First-principles data

* tetragonal CrRh (P4/mmm, #123): HSE12 bulk modulus 302 GPa
* tetragonal HfTiSi (I4/mmm, #139): PET-MAD-S 1.6 (machine-learned potential) bulk modulus 121 GPa
* tetragonal TiPdCu (I4mm, #107): GGA-PBEsol bulk modulus 175 GPa
* rhombohedral SrYB₂O₆ (R3̄, #148): HSE06 hybrid DFT bulk modulus 88 GPa